Computed values

* alpha-WB (I41/amd), averaged over orientations, single crystal with fully diffuse surfaces: RPBE + a Boltzmann size-effect model (remark: not checked against measurements; its bulk resistivity comes from a calculation that missed its lab check) thin-film resistivity at 295 K (5 nm thick) 28.2 μΩ cm, thin-film resistivity at 295 K (10 nm thick) 22.7 μΩ cm, thin-film resistivity at 295 K (20 nm thick) 19.9 μΩ cm, thin-film resistivity at 295 K (50 nm thick) 18.3 μΩ cm